DFT results

Crystal, Functional, Remark, Result
"cubic FeCo (110) on a cubic NaCl (110) substrate, lattice match 2", r2SCAN+rVV10, this method failed a lab check: work of separation, work of separation 0.596 J/m²
cubic NbC (100) on a W (100) [Pm-3n] substrate, r2SCAN+rVV10, -, work of separation 3.95 J/m²; shortest distance across 2.22 Å; contact potential -1.46 eV